First-principles data

At the r2SCAN+rVV10 level, Rb4LuSbCl12 [P4/mmm] shows a hole effective mass m_h* in the (001) plane of 1.2 m0.